Simulation summary

We ran HSE06 on TaRh5 intermetallic (Cmmm, No. 65) and found that its minimum optical phonon frequency ω_min at the Γ point (imaginary modes negative) is 128.5 cm^-1.
When InMgTiCl6 (P312) (on the lattice of InCdTiCl6) is calculated with GGA-PBEsol, the calculated bandgap is 0.00 eV.
When YPd2Sb (Fm-3m) is calculated with mBEEF, the heat of formation is -0.98 eV/atom.
When ZrSi2-type hafnium digermanide is calculated with WC, the electronic DOS in a window of about ±0.2 eV centered on the Fermi energy is 0.285 states/eV per atom.
When MgIrRuMnC (Pmmm, No. 47) is calculated with MACE-MPA-0 (machine-learned potential) (remark: not the ground state), the Hill-averaged shear modulus GH is 91.18 GPa, the Hill Young's modulus EH is 235.6 GPa, the ν (Hill average) is 0.292, the aggregate compressional wave velocity VP is 5.637 km/s, the transverse wave speed cT in a polycrystalline solid is 3.056 km/s and the Debye temperature ΘD from the average sound velocity is 430.9 K.
When hexagonal Pd2Ge is calculated with GGA-PBEsol, the electronic DOS in a window of about ±0.2 eV centered on the Fermi energy is 0.226 states/eV per atom.
When Pt3SeS3Te2 (P3m1, No. 156) is calculated with rev-vdW-DF2, the heat of formation is -0.37 eV/atom.
We ran HSE06 on Pd2TeSe3 (Pc, No. 7) and found that its electronic DOS in a window of about ±0.4 eV centered on the Fermi energy is 0.462 states/eV per atom.
We ran SG4 on Pd5CuAg4 intermetallic (P4/mmm, No. 123) (keeping the Pd5CuIn4 lattice) (remark: doubtful) and found that its electronic DOS in a window of about ±0.2 eV centered on the Fermi energy is 0.714 states/eV per atom.
We ran GAM on HfZr2C2 (hafnium zirconium carbide) (Immm, No. 71) and found that its electronic DOS in a window of about ±0.2 eV centered on the Fermi energy is 0.433 states/eV per atom.
We ran r²SCAN on MoRu6 intermetallic (C2/m, No. 12) ((001) plane strained biaxially by -2.4%) and found that its electronic DOS in a window of about ±0.2 eV centered on the Fermi energy is 0.979 states/eV per atom, its strain energy per atom is 29.02 meV per atom and its mean in-plane stress σ∥ (positive = tensile) is -14.48 GPa.
We ran r²SCAN on B2 AgCd ((001) plane strained biaxially by +1.5%) and found that its density is 9.725 g/cc, its nearest-neighbor distance averaged over all atoms is 2.903 Å, its shortest center-to-vertex distance in the Cd coordination polyhedron is 2.903 Å, its maximum distance from Cd to its first-shell neighbors is 2.903 Å and its (001) out-of-plane strain is -2.847 %.
We ran HSE06 on Ta2PtNiCu2Al2 (P-4m2) and found that its heat of formation is -0.39 eV/atom.
When GaBSi4P2 (I-4) is calculated with HSE06 (remark: doubtful: it includes the strain energy of another functional's geometry), the heat of formation is -0.06 eV/atom.
When Mo3Sn2S3Se7 (P3m1, No. 156) is calculated with LDA (remark: doubtful: it includes the strain energy of another functional's geometry), the heat of formation is -0.38 eV/atom.
We ran GGA-PBEsol on Co2Cu4Al (C2/m) and found that its electronic DOS in a window of about ±0.2 eV centered on the Fermi energy is 0.808 states/eV per atom and its spin polarisation of the electronic states near the Fermi level is -37.43 %.